With DFT-HSE06, we obtain for a germanium-for-nitrogen substitution (Ge(N)) in β-Si3N4 (charge -2, spin 1/2, on the N site with 3 Si at a mean 1.74 Å, about Cs symmetry, nucleus: N with 3 Si at 1.72 to 1.76 Å, 3.09 Å from the atom with the most spin) (remark: this charge is never the stable one) a ¹⁴N A-tensor eigenvalue of smallest magnitude of 27.1 MHz, a ¹⁴N principal hyperfine coupling constant (middle by magnitude) of 27.3 MHz, a largest-magnitude principal value of the ¹⁴N hyperfine tensor of 32.5 MHz and a core-polarization contribution to the ¹⁴N isotropic hyperfine coupling constant of -0.97 MHz.